Computed values

Compound, System, Method, Remark, ¹¹⁵In nuclear quadrupole coupling constant (C_Q) [MHz], Electric-field-gradient (EFG) asymmetry η
InGaZnO4 with an amorphous structure, "In atom (bonded to 5 O; 2.72 Å from the defect) at interstitial H (charge -1; as H on metal; nearest metals In at 2.1 Å, In at 2.1 Å, Zn at 2.7 Å, Ga at 2.7 Å and In at 2.7 Å)", DFT (r2SCAN), "such values missed their lab check, which had only other elements; a learned potential made the glass; usually not the lowest form at this charge", 153, 0.66